Calculated properties

We ran r2SCAN+rVV10 on the reaction O-H* + HfCp(OMe)3 → O-Hf(OMe)3* + CpH (HfCp(OMe)3 = (cyclopentadienyl)trimethoxohafnium) at a full inhibitor layer of butanethiol (bound by BuSH + OH* → C4H9S* + H2O; 3.3 per nm²) on a-HfO₂ (6.7 OH/nm²) (1.19 nm² supercell) (remark: one patch of a glass that a learned potential made) and found that its net Bader charge of the reacting O atom at the TS is -1.28 e, its net Bader charge of the reacting H atom at the TS is 0.44 e, its net Bader charge of the reacting Hf atom at the TS is 2.61 e and its net Bader charge of the reacting C atom at the TS is -0.24 e.
When the initial uptake of bis(ethylbenzene)molybdenum with no inhibitor on bare Mo(110) vs. bare amorphous HfO₂ (under 10 Pa of precursor) is calculated with transition-state theory on r2SCAN+rVV10 (no better than guessing on published processes) (remark: this method missed its lab check on sticking probabilities; first steps on ideal surfaces, not a film's selectivity; one patch of a glass that a learned potential made; this approach missed its lab check on selectivity; uptake on Mo(110) may be too high; uptake on bare HfO2 is rough), the log10 of the adsorption rate ratio Mo(110)/bare HfO₂ at 250 °C is 8.3 and the log10 of the adsorption rate ratio Mo(110)/bare HfO₂ at 350 °C is 8.0.
When tetrakis(dimethylamido)hafnium adsorbed on a full inhibitor layer of 1,2-ethanedithiol (bound by ethanedithiol + NH2* → C2H5S2* + NH3; 3.4 per nm²), less one molecule per cell, on amorphous Si₃N₄ with 4.3×10¹⁴ cm⁻² NH₂ and 4.3×10¹⁴ cm⁻² NH (1.16 nm² supercell) is calculated with transition-state theory on r2SCAN+rVV10 (remark: not checked against measurements; one patch of a glass that a learned potential made; the reference layer relaxed to a lower form; the slab has a lower form; with estimated vibrations), the Arrhenius E_des for intact molecular desorption at 250 °C is 0.89 eV, the lg(A/s⁻¹) for desorption of the undissociated molecule, T = 250 °C is 20.4, the common logarithm of k_des in s⁻¹ for the molecularly adsorbed species leaving intact at 150 °C is 9.7 and the common logarithm of k_des in s⁻¹ for the molecularly adsorbed species leaving intact at 250 °C is 11.8.
When the reaction [C4H9O3P]* + MoCl5 → Cl* + [C4H9O3P]MoCl4* at a full inhibitor layer of butylphosphonic acid (bound by BuPO3H2 → PC4H10O3* + H*; 2.8 per nm²), less one molecule per cell, on wurtzite-type CoO(0001) surface with a bridging OH coverage of 5.7 nm⁻² (model of the native oxide of Co) (surface cell area 1.40 nm², p = 10 Pa) is calculated with transition-state theory on r2SCAN+rVV10 (remark: not checked against measurements; a lower path may exist; an electron may have moved between the precursor and the surface; from a constrained structure, not a true saddle; in the adsorbed product the ligand only bridges to the surface; its electronic state is in doubt; the product can fall back, so it assumes a further step that takes 1 s; the reference layer relaxed to a lower form; the top may be a constrained point on the way into the layer; with estimated vibrations), the log10(r_net / s⁻¹) per site at 250 °C, competing reactions neglected is -1.6, the log10(r_net / s⁻¹) per site at 400 °C, competing reactions neglected is -1.1 and the log10(r_net / s⁻¹) per site at 550 °C, competing reactions neglected is -0.8.
When the reaction Si(OH)(OtBu)3 → Si(OH)(OtBu)2* + OtBu* (Si(OH)(OtBu)3 = tris(tert-butoxy)(hydroxy)silane) at a full inhibitor layer of aniline (bound by aniline → C6H6N* + ½ H2; 1.9 per nm²) on bare Ru(0001) surface (surface cell area 1.57 nm², p = 10 Pa) is calculated with transition-state theory on optB88-vdW//r2SCAN+rVV10 (remark: not checked against measurements; from a constrained structure, not a true saddle; the inhibitors move aside, over an unknown barrier; with estimated vibrations), the log k (base 10, k in s⁻¹) for the surface reaction from the adsorbed state at 250 °C is -23.4.
When the reaction [C4H9S]* + Hf(NMe2)4 → NMe2* + [C4H9S]Hf(NMe2)3 (Hf(NMe2)4 = tetrakis(dimethylamido)hafnium) at a full inhibitor layer of butanethiol (bound by BuSH + NH2* → C4H9S* + NH3; 3.4 per nm²), less one molecule per cell, on NH₂/H-terminated Si(100)-(2×1) (one of each per dimer, all NH₂ on the same side of the dimer row) (1.18 nm² supercell) is calculated with HSE06-D3(BJ)//r2SCAN+rVV10 (remark: not checked against measurements; from a constrained structure, not a true saddle), the E_TS − E(separated reactants) is 0.11 eV and the surface reaction barrier starting from the adsorbed state is 0.98 eV.
When the reaction [C4H9S]* + Hf(NMe2)4 → NMe2* + [C4H9S]Hf(NMe2)3 (Hf(NMe2)4 = tetrakis(dimethylamido)hafnium) at a full inhibitor layer of butanethiol (bound by BuSH → C4H9S* + H*; 4.4 per nm²), less one molecule per cell, on bare NiSi(010), in the setting Pnma, whose b is the shortest axis (1.13 nm² cell, gas at 10 Pa) is calculated with transition-state theory on rev-vdW-DF2//r2SCAN+rVV10 (remark: not checked against measurements; crowded by its periodic images; from a constrained structure, not a true saddle; other bonds change too; the reference layer relaxed to a lower form; the slab has a lower form; with estimated vibrations), the log10(r_net / s⁻¹) per site at 150 °C, competing reactions neglected is -28.6, the log10(r_net / s⁻¹) per site at 250 °C, competing reactions neglected is -24.5 and the log10(r_net / s⁻¹) per site at 350 °C, competing reactions neglected is -21.6.
We ran transition-state theory on HSE06-D3(BJ)//r2SCAN+rVV10 on the reaction MoCl5 → MoCl4* + Cl* (opening one of the surface's Si-Ge bonds) on hydrogen-passivated Si₀.₅Ge₀.₅(100)-(2×1) surface with a single H on every dimer atom (surface cell area 1.22 nm², p = 10 Pa) (remark: r2SCAN+rVV10 missed its lab check on sticking probabilities; a higher saddle may lie on the way; its electronic state is in doubt; one random arrangement of the alloy; other bonds change too; the product can fall back, so it assumes a further step that takes 1 s; with estimated vibrations) and found that its log10(r_net / s⁻¹) per site at 150 °C, competing reactions neglected is 2.9, its log10(r_net / s⁻¹) per site at 250 °C, competing reactions neglected is 2.3, its log10(r_net / s⁻¹) per site at 350 °C, competing reactions neglected is 1.2 and its log10(r_net / s⁻¹) per site at 450 °C, competing reactions neglected is -0.8.